First-principles data

* Sc6RuTeSe [P-6]: HSE06 hybrid DFT calculated band gap 0.00 eV
* NiCo5Fe6 [No. 164]: SevenNet-l3i5 (machine-learned potential) softest optical mode frequency at q = 0 (negative if unstable) 70.00 1/cm
* GaZn2Y, (10-10)-oriented film, ~7 Å thick, indexed on the ordered crystal's axes, outermost Y replaced by La: r2SCAN meta-GGA E_vac − EF 2.77 eV
* NiLaO6I [No. 149]: r²SCAN+rVV10 CBM effective mass 0.78 mₑ
* GaInBAs3 [No. 44], point defect C_As (next to 2 B), 1 of 15 replaced: SevenNet-l3i5 (machine-learned potential) (remark: doubtful) substitution energy 1.33 eV
* Cu2CdSiSe3Te [Cm]: PET-OMat-S (machine-learned potential) compression modulus 56 GPa
* Zn2RbCsP2 [No. 164], point defect K_Cs, 1 of 4 replaced: DFT-LDA substitution energy 0.20 eV
* InRu4Hf5 [No. 123]: HISS calculated band gap 0.00 eV
* FeMn2B2(101) surface [No. 127], thickness t = 5.1 Å: PBEsol+SOC total magnetic moment per atom 1.02 μB per atom
* Bi2SnY4 [No. 122], point defect Pb_Sn, 1 of 4 replaced: r2SCAN meta-GGA substitution energy 0.32 eV
* ordered In0.375Ga0.625As [No. 42], point defect Sb_As (next to 4 Ga), 1 of 16 replaced: HSE06 hybrid DFT calculated widest DOS gap near the Fermi level EF 0.735 eV, calculated electronic gap between occupied and empty levels 0.735 eV
* InSrBa2 [No. 99]: HSE06 hybrid DFT DOS within ~0.4 eV of EF 0.985 states/eV per atom
* ZrCu2Na2S4(001) surface [No. 12], thickness t = 6.5 Å: HSE06 hybrid DFT ionisation energy 3.24 eV
* tetragonal LuLiF4(101) surface, thickness t = 9.2 Å: GGA-PBEsol (remark: doubtful: the cell's symmetry or starting geometry may have kept it from a lower structure) surface energy 1.01 J/m2
* Ag2PdY3 [No. 164], point defect Li_Pd, 1 of 6 replaced: PET-OMAD-S (machine-learned potential) substitution energy 1.74 eV
* BiCuSrSe3 [No. 2]: HSE06 hybrid DFT calculated widest DOS gap near the Fermi level EF 1.496 eV, calculated electronic gap between occupied and empty levels 1.496 eV
* Ni6LaGe4 [No. 187], point defect N_i (q = 0), 33-atom host supercell, chemical potentials taken from the elemental phases: PET-MAD-S 1.6 (machine-learned potential) formation enthalpy 1.55 eV
* B3N2As [No. 155]: rVV10 compression modulus 57 GPa
* Ag3O4, (010) film, about 9 Å thick: AM05 DOS within ~0.2 eV of EF 0.579 states/eV per atom
* PuBr3 [No. 63], point defect La_Pu, 1 of 6 replaced: rVV10 net spin magnetic moment per cell 25 μ_B, largest local magnetic moment (spin contribution) 4.826 μ_B
* CuAgCo [No. 12]: GGA-PBEsol softest optical mode frequency at q = 0 (negative if unstable) 88.68 1/cm
* Cu2NiTi, (001)-oriented film, film thickness ca. 10 Å, Miller indices {001} in the underlying tetragonal lattice, Al substitution at the outermost Cu positions: r2SCAN meta-GGA E_vac − EF 3.30 eV
* Al4GeSiO10 [No. 38], point defect N_O (site 4 of 6), 1 of 30 replaced: PBEsol+D3 net spin magnetic moment per cell 1 μ_B, largest local magnetic moment (spin contribution) 0.720 μ_B
* Al2RhRu2Nb [No. 99]: r2SCAN meta-GGA formation energy -0.73 eV/atom